Calculated properties

We ran HSE06 (partly with r2SCAN force constants) + T-matrix on aluminum-site manganese (Mn_Al) in alpha-Al₂O₃ (R3̄c, rhombohedral) (q = -1, 5 unpaired spins) (remark: not checked against measurements; the defect's scattering is probably a little low; a weak resonance can come from the cell's size; leaves out scattering by the defect's spin or reorientation) and found that its phonon-scattering resonance frequency f_res is 5.2 THz.

When gallium-site palladium (Pd_Ga) in zinc-blende GaAs (charge state -1) is calculated with HSE06 (partly with r2SCAN force constants) + T-matrix (remark: not checked against measurements; the defect's scattering is probably a little low; a weak resonance can come from the cell's size; rough, as its electronic state depends on the k-points; rough, as an atom is too loosely held to be harmonic; the force constants are rough), the phonon-scattering resonance frequency f_res is 0.74 THz.

When nickel in an interstitial position (Niᵢ) in α-GaN (q = +2, 2 unpaired spins) is calculated with HSE06 (partly with r2SCAN force constants) + T-matrix (remark: not checked against measurements; the defect's scattering is probably a little low; a weak resonance can come from the cell's size; leaves out scattering by the defect's spin or reorientation), the phonon-scattering resonance frequency f_res is 3.7 THz.

When carbon-site hydrogen (H_C) in 3C-SiC (charge state +1, H relaxed off-center, resembling an interstitial–vacancy pair) is calculated with PBEsol (partly with r2SCAN force constants) + T-matrix (remark: not checked against measurements; the defect's scattering is probably a little low; a weak resonance can come from the cell's size; from a small supercell, whose images affect the defect strongly), the phonon-scattering resonance frequency f_res is 4.3 THz.